First-principles data

At the PBEsol0 level, GaAlBAs3 (P3m1) shows a theoretical band gap of 1.32 eV.

According to PBEsol, InGaCdO4 (R3m, No. 160) (in the InGaZnO4 lattice) has a mean distance to the nearest neighbour of 1.968 Å and a mean distance from the Cd site to its 4 nearest neighbours of 2.090 Å.

According to PBEsol, HfTa3C4 (C2/m, No. 12) (biaxial ε∥ = +1%, (100) plane) has a volume of 11.4 Å³ per atom.

At the PBE level, ScGaO3 (Pnma) (+0.75% uniaxial strain along [001]) shows a longest distance from Ga to its first shell of neighbours of 2.062 Å and a mean transverse strain of -0.250 %.

According to PBE, SnBi2Se2S (Imm2, No. 44) (-0.5% strain applied along the [010] axis) has a longest distance from Sn to its first shell of neighbours of 3.116 Å and a mean transverse strain of 0.104 %.

At the AM05 level, cubic cesium lead bromide (Pm-3m, No. 221) (biaxial ε∥ = -0.75%, (001) plane) shows a theoretical band gap of 1.56 eV.

According to optB88-vdW, InGaAlSb3 (P3m1) has a shear modulus (Hill average) of 23.80 GPa, a Young's modulus (Hill average) of 59.95 GPa, an elastic constant C11 of 75.92 GPa, an elastic constant C12 of 26.28 GPa, an elastic constant C13 of 21.32 GPa and an elastic constant C33 of 84.57 GPa.

According to r2SCAN, ordered Co2Si0.25Ge0.75 (P-6m2, No. 187) (at 7.5 GPa) has a volume of 10.6 Å³ per atom.

At the LDA level, Pd3Zn3Al2 (Pmm2) (at 3 GPa) shows a theoretical band gap of 0.00 eV.

At the WC level, Sr2N (R-3m) (+2.4% uniaxial strain along [0001], other dimensions held) (remark: without LO-TO splitting) shows a highest zone-center phonon of 370 cm⁻¹.

At the Stillinger-Weber (force field) level, ordered ZnSe0.5Te0.5 (P2, No. 3) (biaxial ε∥ = +2.4%, (100) plane) (remark: doubtful: it relaxed to a cell whose proportions differ from the given one's by over 8%) shows an energy relative to the unstrained cell of 11.14 meV/atom and a mean in-plane stress, positive in tension of 2.556 GPa.

According to WC, ordered Zr1.5Ti0.5N (Imma, No. 74) (Imm2 ordered phase) has a theoretical band gap of 0.00 eV.